With DD-PBE0 on HSE06 geometries, we obtain for Cu on C's site in C in Fd-3m (charge -2, spin 1/2, about Cs symmetry, nucleus: Cu with 6 C at 1.78 to 2.49 Å, part of the defect and with the most spin) (remark: not checked against measurements) a quadrupole coupling eQVzz/h of ⁶³Cu of -138 MHz. With r2SCAN on HSE06 geometries, we obtain for the point defect Cu_Hf in monoclinic hafnia (charge +1, spin 1, about C1 symmetry, nucleus: Cu with 4 O at 1.80 to 1.84 Å, part of the defect, 1.84 Å from the atom with the most spin) (remark: not checked against measurements; a lower, rearranged state exists; the ground state is unsure) a quadrupole coupling eQVzz/h of ⁶³Cu of 77.9 MHz. With DD-PBE0 on HSE06 geometries, we obtain for the point defect Cu_Hf in ordered Hf0.5Zr0.5O2 in Pc (polar orthorhombic phase, Hf and Zr in alternate (001) planes, charge 0, spin 3/2, about C1 symmetry, nucleus: Cu with 6 O at 1.96 to 2.17 Å, part of the defect and with the most spin) (remark: not checked against measurements; a lower, rearranged state exists) a quadrupole coupling eQVzz/h of ⁶³Cu of -8.07 MHz. With DD-PBE0 on HSE06 geometries, we obtain for B on Si's site next to interstitial Cu in α-quartz SiO2 in P3221 (charge -1, spin 1/2, about C2 symmetry, nucleus: Cu with 2 O at 2.07 Å and 1 Si at 2.34 Å, part of the defect and with the most spin) (remark: not checked against measurements; this charge is never the stable one) a quadrupole coupling eQVzz/h of ⁶³Cu of -34.7 MHz. Calculations on the point defect Cu_Ti in anatase (titania) (charge +2, spin 5/2, about Cs symmetry, nucleus: Cu with 6 O at 1.93 to 2.01 Å, part of the defect and with the most spin) with PBEsol on HSE06 geometries (remark: not checked against measurements; a lower, rearranged state exists) yield a quadrupole coupling eQVzz/h of ⁶³Cu of -1.92 MHz. With HSE06, we obtain for the point defect Cu_Al in α-aluminum oxide (charge +1, spin 1/2, about C1 symmetry, nucleus: Cu with 6 O at 1.86 to 1.99 Å, part of the defect and with the most spin) (remark: not checked against measurements) a quadrupole coupling eQVzz/h of ⁶³Cu of -55.4 MHz and a field-gradient asymmetry η of 0.48.